tetragonal AsSe3Y4 in I4/mmm, No. 139 by r2SCAN => rms electron velocity at the Fermi level 7.53 10⁵ m/s, ωp (E ∥ a) 5.59 eV, intraband plasma frequency for b-axis polarisation 5.59 eV, plasma energy along the c direction 3.64 eV